Computed values

compound & symmetry & system & theory & result \\
\hline
NiSbO2 & C2221 & (001) surface, 9.8 Å film & DFT (r2SCAN) & E$_{vac}$ − E$_F$ 5.14 eV \\
Fe$_4$Co$_3$ & R-3m, No. 166 & (10-11)-oriented surface, 10.1 Å slab & DFT (PBEsol) & magnetization M 2.28 μB per atom \\
BaCu$_2$Ga$_5$ & Immm, No. 71 & Ni$_{\mathrm{Cu}}$ center, 1 out of 8 & optPBE-vdW & DOS within ~0.4 eV of E$_F$ 0.339 states/eV per atom \\
Pd$_8$Zn$_2$P & P4/mmm, No. 123 & Al$_{\mathrm{Zn}}$ center, 1 out of 8 & hybrid DFT (HSE06) & DOS within ~0.4 eV of E$_F$ 0.400 states/eV per atom \\